Computed values

compound  space group  functional  average electron effective mass [m_e]
BaAuNpO6  C2  r²SCAN  33.00
HgCdTeSe  R3m  HSE06 + spin-orbit coupling  0.04
CsCd(SCN)3  P21/c  r²SCAN  1.90
FrKPo2  P-6m2  r²SCAN+rVV10  0.24
C10H8F2O2  P1  r²SCAN+rVV10  3.40
Ce2Ge3O9  P-1  r²SCAN+U  0.55
AgScSe2  P-3m1  r²SCAN  0.66
rubidium auride oxide (Rb3AuO)  P6_3/mmc  r²SCAN+rVV10  0.64
Li2NbOF5  C2  r²SCAN  24.00
Cs3LaPm2Te6  C2/m  r²SCAN+rVV10  0.50
Cs2MnCl2F2  I4/mmm  r²SCAN+U+rVV10  0.48
Cs2FeVS4  Fddd  r²SCAN+rVV10  1.90
C4H3N2O3PZn  P2_1/c  r²SCAN+rVV10  21.00
ZrMoO5  C2/c  r²SCAN  1.30
Cu3Co9O16  C222  r²SCAN+U  34.00
BaSr2H6  Immm  r²SCAN  0.54
KVBr2F4  C2/m  r²SCAN+rVV10  6.00
Na4HF3  Pm-3m  r²SCAN  0.84
C16H16Br2O4S2  C2/c  r²SCAN+rVV10  9.70
gamma-germanium(IV) nitride  -  r²SCAN  0.42
Fr2Te5  C2/m  r²SCAN+rVV10  0.33
Rb3LiPa2S6  C2/m  r²SCAN+rVV10  3.40
Na3MnF7  Cm  r²SCAN+U  8.30
BaGeO2S  Cmcm  r²SCAN  0.48
NaCaTiTaO6  Pc  r²SCAN  0.86
C13H14Cl2CoN2  Imm2  r²SCAN+rVV10  27.00
Nb2Rh2GaSb  I-42d  r²SCAN  0.29
Rb2CaHg2Se4  C2/m  r²SCAN+rVV10  0.24
cesium hexafluorostannate (Cs2SnF6)  P-3m1  r²SCAN  0.68
Cs2InI5  I4mm  r²SCAN+rVV10  0.45
SrMn3(AsO4)3  Imma  r²SCAN+U  1.10
LiSr2ReO6  I4/m  r²SCAN  1.20